First-principles data

formula, case, theory, remark, result
TiSi2O6 in non-crystalline form, "one CO2 molecule, at one cell's bottleneck, in a ring of 2 Ti, 4 Si and 6 O atoms, centred 2.3 Å from the nearest atom of the undisturbed glass, closest contact C to O 2.51 Å", r²SCAN+rVV10, "not checked against measurements; a learned potential made the glass; bonds of the glass change; for the intact gas, which may also react with the glass", E_a for permeation (highest transition state on the easiest route through the glass vs. the free gas) 0.69 eV; E_a for diffusion (highest transition state on the easiest route through the glass vs. the most stable site) 1.23 eV; ZPE correction to the permeation barrier 0.04 eV
amorphous GeS2, "one CH4 molecule, at one cell's bottleneck, centred 2.3 Å from the nearest atom of the undisturbed glass, closest contact H to S 2.63 Å", r²SCAN on r²SCAN+rVV10 geometries, "not checked against measurements; a learned potential made the glass; the top is approximate, as no saddle converged", E_a for permeation (highest transition state on the easiest route through the glass vs. the free gas) 0.78 eV; E_a for diffusion (highest transition state on the easiest route through the glass vs. the most stable site) 0.90 eV
Zr2Al2O7 in non-crystalline form, one N2 molecule, r²SCAN+rVV10, "not checked against measurements; a learned potential made the glass; for the intact gas, which may also react with the glass; in some cells the gas is partly an ion, which semilocal DFT favours, or one of the path's saddles is unconfirmed, so the barrier may be too low, or a lower path may be missing, or the barrier is only a lower bound for its path", "median permeation activation energy E_P (5 cells, maximum along the most favorable pathway through the glass, measured from the free gas) 4.97 eV; gas permeation activation barrier with zero-point vibrational energy (free gas to the highest point on the easiest path through the amorphous matrix, median for 5 cells) 5.05 eV; median diffusion activation energy E_D (5 cells, maximum along the most favourable pathway through the glass, measured from the most stable site) 3.76 eV; diffusion activation barrier E_D with zero-point vibrational energy (deepest well to the highest point on the easiest path through the amorphous matrix, median for 5 cells) 3.77 eV"
amorphous InGaZnO4, "one N2 molecule, at one cell's bottleneck, in a ring of 4 Ga, 1 In, 1 Zn and 6 O atoms, centred 1.24 Å from the nearest atom of the undisturbed glass, closest contact N to O 2.04 Å", r²SCAN+rVV10, not checked against measurements; a learned potential made the glass; bonds of the glass change; a lower path may be missing, E_a for permeation (highest transition state on the easiest route through the glass vs. the free gas) 4.25 eV; E_a for diffusion (highest transition state on the easiest route through the glass vs. the most stable site) 2.75 eV; ZPE correction to the permeation barrier 0.06 eV
CaMgSi2O6 in non-crystalline form, "one H2 molecule, at one cell's bottleneck, in a ring of 2 Mg, 3 Si and 5 O atoms, centred 2.01 Å from the nearest atom of the undisturbed glass, closest contact H to O 2.16 Å", rev-vdW-DF2 on r²SCAN+rVV10 geometries, "not checked against measurements; a learned potential made the glass; one of the path's saddles is unconfirmed, so the barrier may be too low", E_a for permeation (highest transition state on the easiest route through the glass vs. the free gas) 0.85 eV; E_a for diffusion (highest transition state on the easiest route through the glass vs. the most stable site) 0.88 eV
MgSiO3 in non-crystalline form, "one Kr atom, at one cell's bottleneck, in a ring of 3 Mg, 2 Si and 5 O atoms, centred 1.49 Å from the nearest atom of the undisturbed glass, closest contact Kr to O 2.55 Å", PBE0-D3(BJ) on r²SCAN+rVV10 geometries, "not checked against measurements; a learned potential made the glass; bonds of the glass change; one of the path's saddles is unconfirmed, so the barrier may be too low; a lower path may be missing", E_a for permeation (highest transition state on the easiest route through the glass vs. the free gas) 4.33 eV; E_a for diffusion (highest transition state on the easiest route through the glass vs. the most stable site) 3.72 eV
Y2Si2O7 in non-crystalline form, "one Ar atom, at one cell's bottleneck, in a ring of 2 Y, 3 Si and 5 O atoms, centred 1.68 Å from the nearest atom of the undisturbed glass, closest contact Ar to O 2.43 Å", PBE0-D3(BJ) on r²SCAN+rVV10 geometries, not checked against measurements; a learned potential made the glass, E_a for permeation (highest transition state on the easiest route through the glass vs. the free gas) 2.93 eV; E_a for diffusion (highest transition state on the easiest route through the glass vs. the most stable site) 2.44 eV
amorphous Nb2O5, "one Kr atom, at one cell's bottleneck, in a ring of 6 Nb and 6 O atoms, centred 1.84 Å from the nearest atom of the undisturbed glass, closest contact Kr to O 2.70 Å", PBE0-D3(BJ) on r²SCAN+rVV10 geometries, not checked against measurements; a learned potential made the glass, E_a for permeation (highest transition state on the easiest route through the glass vs. the free gas) 2.44 eV; E_a for diffusion (highest transition state on the easiest route through the glass vs. the most stable site) 2.06 eV
In2O3 in non-crystalline form, "one He atom, at one cell's bottleneck, in a ring of 4 In and 4 O atoms, centred 1.41 Å from the nearest atom of the undisturbed glass, closest contact He to In 2.17 Å", r²SCAN+rVV10, not checked against measurements; a learned potential made the glass; bonds of the glass change, E_a for permeation (highest transition state on the easiest route through the glass vs. the free gas) 1.39 eV; E_a for diffusion (highest transition state on the easiest route through the glass vs. the most stable site) 1.20 eV; ZPE correction to the permeation barrier 0.07 eV
organosilicate glass (SiCOH) with one methyl group to each Si (modelled as Si22C22O33H66), "one Kr atom, at one cell's bottleneck, centred 1.68 Å from the nearest atom of the undisturbed glass, closest contact Kr to H 2.78 Å", r²SCAN+rVV10, "not checked against measurements; the glass is a bond-switching model; what the saddle joins is unconfirmed; the top is approximate, as no saddle converged", E_a for permeation (highest transition state on the easiest route through the glass vs. the free gas) 0.32 eV; E_a for diffusion (highest transition state on the easiest route through the glass vs. the most stable site) 0.57 eV; ZPE correction to the permeation barrier 0.01 eV
ZrSiO4 in non-crystalline form, one triplet O2 molecule, PBE0-D3(BJ) on r²SCAN+rVV10 geometries, not checked against measurements; a learned potential made the glass; the search can miss sites where the gas takes an electron or reacts; in some cells a lower path may be missing, "median permeation activation energy E_P (5 cells, maximum along the most favorable pathway through the glass, measured from the free gas) 2.24 eV; median diffusion activation energy E_D (5 cells, maximum along the most favourable pathway through the glass, measured from the most stable site) 2.17 eV"
"amorphous SiO2 of ordinary density, built by bond switching", "one Cl2 molecule, at one cell's bottleneck, in a ring of 7 Si and 7 O atoms, centred 2.54 Å from the nearest atom of the undisturbed glass, closest contact Cl to O 2.61 Å", r²SCAN+rVV10, not checked against measurements; the glass is a bond-switching model, E_a for permeation (highest transition state on the easiest route through the glass vs. the free gas) 1.27 eV; E_a for diffusion (highest transition state on the easiest route through the glass vs. the most stable site) 1.85 eV; ZPE correction to the permeation barrier 0.05 eV
borosilicate glass with four B to 15 Si (modelled as Si30B8O72), "one CO2 molecule, at one cell's bottleneck, in a ring of 8 Si, 2 B and 10 O atoms, centred 1.78 Å from the nearest atom of the undisturbed glass, closest contact C to O 2.39 Å", r²SCAN on r²SCAN+rVV10 geometries, not checked against measurements; the glass is a bond-switching model, E_a for permeation (highest transition state on the easiest route through the glass vs. the free gas) 1.28 eV
LaAlO3 in non-crystalline form, "one H2 molecule, at one cell's bottleneck, in a ring of 2 Al, 2 La and 4 O atoms, centred 1.13 Å from the nearest atom of the undisturbed glass, closest contact H to O 1.87 Å", r²SCAN+rVV10, "not checked against measurements; a learned potential made the glass; bonds of the glass change; for the intact gas, which may also react with the glass", E_a for permeation (highest transition state on the easiest route through the glass vs. the free gas) 1.28 eV; ZPE correction to the permeation barrier 0.17 eV
"amorphous silicon nitride with excess silicon and 13 at.% incorporated H (SiN:H, simulated as Si52N56H16)", one Ar atom, PBE0-D3(BJ) on r²SCAN+rVV10 geometries, not checked against measurements; the glass is a bond-switching model, "median permeation activation energy E_P (5 cells, maximum along the most favorable pathway through the glass, measured from the free gas) 5.18 eV; median diffusion activation energy E_D (5 cells, maximum along the most favourable pathway through the glass, measured from the most stable site) 4.92 eV"
GeSe2 in non-crystalline form, "one Xe atom, single-cell bottleneck, center-to-nearest-atom distance 2.5 Å in the pristine glass, closest approach 3.16 Å between Xe and Se", r²SCAN on r²SCAN+rVV10 geometries, "not checked against measurements; a learned potential made the glass; the top is approximate, as no saddle converged", E_a for permeation (highest transition state on the easiest route through the glass vs. the free gas) 1.66 eV; E_a for diffusion (highest transition state on the easiest route through the glass vs. the most stable site) 1.60 eV
amorphous As2Se3, "one NH3 molecule, at one cell's bottleneck, centred 2.41 Å from the nearest atom of the undisturbed glass, closest contact H to Se 2.35 Å", PBE0-D3(BJ) on r²SCAN+rVV10 geometries, not checked against measurements; a learned potential made the glass; a lower path may be missing, E_a for permeation (highest transition state on the easiest route through the glass vs. the free gas) 0.27 eV; E_a for diffusion (highest transition state on the easiest route through the glass vs. the most stable site) 0.83 eV
La2Si2O7 in non-crystalline form, "one He atom, at one cell's bottleneck, in a ring of 3 La, 1 Si and 4 O atoms, centred 1.54 Å from the nearest atom of the undisturbed glass, closest contact He to O 2.30 Å", rev-vdW-DF2 on r²SCAN+rVV10 geometries, not checked against measurements; a learned potential made the glass; bonds of the glass change, E_a for permeation (highest transition state on the easiest route through the glass vs. the free gas) 0.95 eV; E_a for diffusion (highest transition state on the easiest route through the glass vs. the most stable site) 0.99 eV
Ga2O3 in non-crystalline form, "one Ne atom, at one cell's bottleneck, in a ring of 4 Ga and 4 O atoms, centred 2.03 Å from the nearest atom of the undisturbed glass, closest contact Ne to O 2.20 Å", r²SCAN+rVV10, not checked against measurements; a learned potential made the glass, E_a for permeation (highest transition state on the easiest route through the glass vs. the free gas) 2.20 eV; E_a for diffusion (highest transition state on the easiest route through the glass vs. the most stable site) 1.91 eV; ZPE correction to the permeation barrier 0.05 eV